Simulation summary

At the r²SCAN level, Ni7Al (Fm-3m) shows a lattice constant a of 7.006 Å. At the r2SCAN+D3(BJ) level, hexagonal In2SeS (P63mc) shows a lattice constant a of 3.949 Å, a lattice constant c of 33.16 Å, a density of 5.053 g/cm³, a mean distance to the nearest neighbour of 2.582 Å and a mean spacing of the layers of 8.291 Å. At the GGA-PBEsol level, Fe4PtNi (Pmmm) shows a lattice constant a of 2.621 Å, a lattice constant b of 3.407 Å, a lattice constant c of 8.042 Å, a density of 11.04 g/cm³, a mean distance to the nearest neighbour of 2.517 Å and a shortest distance between two atoms of 2.496 Å. At the r²SCAN level, Cr substituting for Ge in Zr5Ge3 (P63/mcm) (8.33% Cr) shows a lattice constant a of 8.063 Å, a lattice constant c of 5.644 Å, a mean distance from the doped site to its 11 nearest neighbours of 2.896 Å and a change in volume per atom of -0.013 %. According to HSE, the point defect C_S in tetragonal platinous sulfide (PtS) (P42/m) (1 in 16) has a lattice constant a of 6.387 Å, a lattice constant c of 6.601 Å, a mean distance from the doped site to its 4 nearest neighbours of 2.189 Å and a change in volume per atom of -1.352 %. According to r²SCAN, trigonal MgCdZn2Se4 (P3m1) has a lattice constant a of 4.128 Å and a lattice constant c of 13.61 Å. At the GGA-PBEsol level, Au2ZnAt4 (I-42m) shows a lattice constant a of 6.473 Å, a lattice constant c of 12.10 Å, a density of 8.509 g/cm³, a mean distance to the nearest neighbour of 2.751 Å and a shortest distance between two atoms of 2.719 Å. At the r2SCAN+D3(BJ) level, the point defect Cl_Br (site 2 of 2) in orthorhombic ditellurium bromide (Te2Br) (Pnma) (1 in 16) shows a lattice constant a of 15.30 Å, a lattice constant b of 4.018 Å, a lattice constant c of 13.05 Å, a mean distance from the doped site to its 2 nearest neighbours of 2.798 Å and a change in volume per atom of -0.384 %. At the r²SCAN level, the point defect Bi_Sn in monoclinic IrSnSe (P21/c) (1 in 12) shows a lattice constant a of 6.451 Å, a lattice constant b of 6.379 Å, a lattice constant c of 6.486 Å, a mean distance from the doped site to its 4 nearest neighbours of 2.725 Å and a change in volume per atom of 0.710 %. According to r²SCAN, orthorhombic ZrTiN (Pmmn) has a lattice constant a of 3.187 Å, a lattice constant b of 4.109 Å, a lattice constant c of 6.623 Å, a density of 5.863 g/cm³, a mean distance to the nearest neighbour of 2.124 Å and a shortest distance between two atoms of 2.059 Å. At the r²SCAN level, the point defect S_Te in trigonal Zr6CuTe2 (P31m) (1 in 12) shows a lattice constant a of 7.628 Å, a lattice constant c of 3.803 Å, a mean distance from the doped site to its 9 nearest neighbours of 2.884 Å and a change in volume per atom of -1.067 %. According to r²SCAN, the point defect Cd_Lu in tetragonal LuBi2O4I (P4/mmm) (1 in 4) has a lattice constant a of 3.880 Å, a lattice constant c of 10.04 Å, a mean distance from the doped site to its 8 nearest neighbours of 2.434 Å and a change in volume per atom of 3.529 %. According to GGA-PBEsol, the point defect Pb_Al (next to 9 Al and 3 Cr) in monoclinic CrAl5 (C2/c) (1 in 30) has a lattice constant a of 8.467 Å, a lattice constant b of 4.888 Å, a lattice constant c of 9.061 Å, a mean distance from the doped site to its 12 nearest neighbours of 2.862 Å and a change in volume per atom of 2.748 %. At the r²SCAN level, the point defect La_Sr in cubic Sr2RuAlO6 (Fm-3m) (1 in 8) (remark: not the ground state) shows a lattice constant a of 7.710 Å, a mean distance from the doped site to its 12 nearest neighbours of 2.682 Å and a change in volume per atom of 0.129 %. According to r²SCAN, Ba4LaO5 (I4) has a lattice constant a of 8.620 Å and a lattice constant c of 5.459 Å. According to r²SCAN, the point defect Cd_Ga (site 3 of 3) in orthorhombic Ga3AlNAs3 (Pmm2) (1 in 12) has a lattice constant a of 3.726 Å, a lattice constant b of 3.887 Å, a lattice constant c of 10.70 Å, a mean distance from the doped site to its 4 nearest neighbours of 2.476 Å and a change in volume per atom of 1.343 %. According to rev-vdW-DF2, hexagonal Ga2TeSe (P63mc) (under +0.8% of biaxial strain in the (0001) plane) has a lattice constant a of 3.987 Å and a lattice constant c of 16.37 Å. At the r²SCAN level, the point defect Cu_Co (site 3 of 3) in monoclinic FeCo3B4 (Pm) (8.33% Cu) shows a lattice constant a of 3.924 Å, a lattice constant b of 3.002 Å, a lattice constant c of 5.253 Å, a mean distance from the doped site to its 7 nearest neighbours of 2.174 Å and a change in volume per atom of 0.711 %. According to HSE, the point defect Hg_Zn in tetragonal CdZnTe2 (P-4m2) (1 in 8) has a lattice constant a of 4.519 Å, a lattice constant c of 12.74 Å, a mean distance from the doped site to its 4 nearest neighbours of 2.829 Å and a change in volume per atom of 1.195 %. At the r²SCAN level, the point defect Ca_V in A15 V3Pd (1 in 24) shows a lattice constant a of 4.821 Å, a mean distance from the doped site to its 14 nearest neighbours of 2.895 Å and a change in volume per atom of 2.535 %. According to GGA-PBEsol, a (100) surface slab of Na3H2I (about 9 Å thick (on the ordered crystal's own axes)) has a lattice constant a of 4.692 Å, a lattice constant b of 11.93 Å and a height between the outermost atoms of 6.579 Å. According to GGA-PBEsol, HfMn2Al4 (I4/mmm) has a lattice constant a of 6.387 Å, a lattice constant c of 5.043 Å, a density of 6.397 g/cm³, a mean distance to the nearest neighbour of 2.567 Å and a mean distance from Hf to its 4 nearest neighbours of 2.711 Å. At the r²SCAN level, the point defect Pd_Cu (next to 1 Ag, 1 Co and 10 Cu) in triclinic CoAgCu5 (P1) (1 in 20) shows a lattice constant a of 3.657 Å, a lattice constant b of 4.534 Å, a lattice constant c of 5.830 Å, a mean distance from the doped site to its 12 nearest neighbours of 2.616 Å and a change in volume per atom of 1.121 %. According to r²SCAN, the point defect Ge_P (site 2 of 5) in trigonal In5AlP5Sb (P3m1) (1 in 15) has a lattice constant a of 4.192 Å, a lattice constant c of 20.77 Å, a mean distance from the doped site to its 4 nearest neighbours of 2.544 Å and a change in volume per atom of 0.199 %.